DFT results

According to r2SCAN-D4/SMD//B3LYP-D4, the aqueous cleavage of the Zr-O bond of Zr(OH)2F-OZr(OH)3 (a cluster model of ZrO2) by HF (3 further explicit waters, etchant at 1 mol/L, a second alternative to the lowest path found, a path on which the metal first binds the new group) (remark: this method missed its lab check; the metal has fewer neighbors than in many solids, so may react far more easily than its film; the metal may hold too few waters; ωB97M-V's barriers on metals are below measured ones; forms with a further bridge, which can be much lower, were left out) has an activation free energy at 25 °C (largest rise from the reactants or any earlier minimum) of 43.8 kJ/mol.
According to ωB97M-V/SMD//B3LYP-D4, the oxidation of the Ge–H bond in the SiGe cluster model GeH(SiH3)F–H by H2O2 in aqueous solution (3 further explicit waters, etchant at 1 mol/L, multistep oxidation) (remark: this method missed its lab check; probably too high, as this functional overestimates saddles with a long O-O bond; ωB97M-V's barriers for Ge and SiGe are far above those from measured etch rates) has an activation free energy at 25 °C (largest rise from the reactants or any earlier minimum) of 140.9 kJ/mol, a log10(k_Eyring/s⁻¹) per bond at 25 °C with 1 mol/L etchant of -11.9 and a base-10 logarithm of the second-order rate constant per bond in L/(mol·s) from the Eyring equation at 25 °C and infinite dilution of -11.9.
At the ωB97M-V/C-PCM//B3LYP-D4 level, the aqueous cleavage of the Ge-Si bond of GeH(SiH3)2-SiH3 (a cluster model of SiGe) by OH⁻ (3 further explicit waters, etchant at 1 mol/L, direct path with no adduct) (remark: this method missed its lab check; ωB97M-V's barriers for Ge and SiGe are far above those from measured etch rates) shows an activation free energy at 25 °C (largest rise from the reactants or any earlier minimum) of 122.9 kJ/mol and a log10(k_Eyring/s⁻¹) per bond at 25 °C with 1 mol/L etchant of -8.7.
According to ωB97M-V/SMD//B3LYP-D4, the splitting of WO2(OH)-OWO2OH (model cluster for WO3) at its W–O bond by aqueous HF with two etchant molecules taking part (3 further explicit waters, etchant at 1 mol/L, its parts already together, a path on which the metal first binds the new group) (remark: this method missed its lab check; rough, as its top isn't a saddle; the metal has fewer neighbors than in many solids, so may react far more easily than its film; the metal may hold too few waters; ωB97M-V's barriers on metals are below measured ones; forms with a further bridge, which can be much lower, were left out) has an activation free energy at 25 °C (largest rise from the reactants or any earlier minimum) of 46.4 kJ/mol and a log10 k (Eyring, per bond, k in s⁻¹, 25 °C, 1 M preassociated etchant) of 4.7.
According to ωB97M-V/C-PCM//B3LYP-D4, HF attack in water that cleaves the Si–N bond at the Si(NH2)-NH corner of a Si4(NH)6 cage (a model of silicon nitride with the other corners H-capped) (3 further explicit waters, etchant at 1 mol/L, direct path with no adduct) (remark: this method missed its lab check; ωB97M-V's Si-N barriers are far below those from measured etch rates) has an activation free energy at 25 °C (largest rise from the reactants or any earlier minimum) of 29.3 kJ/mol and a log10(k_Eyring/s⁻¹) per bond at 25 °C with 1 mol/L etchant of 7.7.
At the ωB97M-V/SMD//B3LYP-D4 level, the aqueous cleavage of the Si-F bond of Si(OSiH3)3-F (a cluster model of fluorinated SiO2) by water (helped by NH4⁺) (3 further explicit waters, etchant at 1 mol/L, associative path) (remark: this method missed its lab check) shows an activation free energy at 25 °C (largest rise from the reactants or any earlier minimum) of 80.8 kJ/mol, a log10(k_Eyring/s⁻¹) per bond at 25 °C with 1 mol/L etchant of -1.4 and a base-10 logarithm of the second-order rate constant per bond in L/(mol·s) from the Eyring equation at 25 °C and infinite dilution of -1.4.
According to PBE0-D3(BJ)/SMD//B3LYP-D4, F⁻-mediated splitting of Si(OH)3-NHSi(CH3)3 (SiCN model cluster) at its Si–N bond under aqueous conditions (3 further explicit waters, etchant at 1 mol/L, an alternative to the lowest path found, associative path) (remark: this method missed its lab check; ωB97M-V's Si-N barriers are far below those from measured etch rates) has an activation free energy at 25 °C (largest rise from the reactants or any earlier minimum) of 81.1 kJ/mol.
According to r2SCAN-D4/SMD//B3LYP-D4, aqueous-phase Si–O bond scission by H3PO4 + H3O⁺ in the SiO2 model cluster Si(OSiH3)(OH)2-OSiH3 (3 further explicit waters, etchant at 1 mol/L, its parts already together, associative path) (remark: this method missed its lab check) has an activation free energy at 25 °C (largest rise from the reactants or any earlier minimum) of 64.0 kJ/mol and a log10 k (Eyring, per bond, k in s⁻¹, 25 °C, 1 M preassociated etchant) of 1.6.
According to DLPNO-CCSD(T)/CBS//B3LYP-D4 plus ωB97M-V/SMD solvation, the hydrolysis of the Si-Si bond in SiH2(OH)-Si(OH)3 (a cluster model of silicon) in aqueous solution (3 further explicit waters, in pure water, an alternative to the lowest path found, associative path) (remark: this method missed its lab check) has an activation free energy at 25 °C (largest rise from the reactants or any earlier minimum) of 137.0 kJ/mol.
At the ωB97M-V/SMD//B3LYP-D4 level, the rupture of the Si–N linkage upon NH2O⁻ attack on Si(OH)3–NHSiH3 (a molecular model of silicon nitride) in aqueous media (3 further explicit waters, etchant at 1 mol/L, associative path) (remark: this method missed its lab check; ωB97M-V's Si-N barriers are far below those from measured etch rates) shows an activation free energy at 25 °C (largest rise from the reactants or any earlier minimum) of 54.3 kJ/mol, a log10(k_Eyring/s⁻¹) per bond at 25 °C with 1 mol/L etchant of 3.3 and a base-10 logarithm of the second-order rate constant per bond in L/(mol·s) from the Eyring equation at 25 °C and infinite dilution of 6.4.
At the ωB97M-V/C-PCM//B3LYP-D4 level, hydrolytic Si–N scission mediated by aqueous H3PO4 in a Si(NH2)3-NHSiF3 cluster representing silicon nitride (3 further explicit waters, etchant at 1 mol/L, associative path) (remark: this method missed its lab check; probably overstates the barrier, as another protonated group would leave first; ωB97M-V's Si-N barriers are far below those from measured etch rates) shows a ΔG‡ at 25 °C (maximum rise in G from the reactants or any prior on- or off-path minimum) of 128.4 kJ/mol and a log10(k_Eyring/s⁻¹) per bond at 25 °C with 1 mol/L etchant of -9.7.
According to LC-ωPBE-D3(BJ)/SMD//B3LYP-D4, the aqueous cleavage of the Si-H bond of SiH(SiH3)2-H (a cluster model of silicon) by F⁻ with NH4⁺ (3 further explicit waters, etchant at 1 mol/L, its parts already together, associative path) (remark: this method missed its lab check) has an activation free energy at 25 °C (largest rise from the reactants or any earlier minimum) of 106.0 kJ/mol and a log10 k (Eyring, per bond, k in s⁻¹, 25 °C, 1 M preassociated etchant) of -5.8.